Calculated properties

Q: What does r2SCAN give for a defect pair of a native C interstitial and a native C interstitial in 4H-SiC (4H polytype, charge 0, Cs symmetry, local vibrational mode: the highest of 7, shared by the defect's C and C)?
A: The ¹²C→¹³C isotope shift of the harmonic frequency with both defect C atoms substituted is -55.4 cm⁻¹ and the ¹²C→¹³C isotope shift of the harmonic frequency for one C atom 1.42 Å from the defect's C is -6.0 cm⁻¹.

Q: What does r2SCAN give for C on Si's site next to Zn on Si's site in diamond cubic Si in Fd-3m (charge -2, C3v symmetry, local vibrational mode: the only one, 2-fold degenerate)?
A: The Δω_harm (¹²C→¹³C at defect C) is -21.6 cm⁻¹.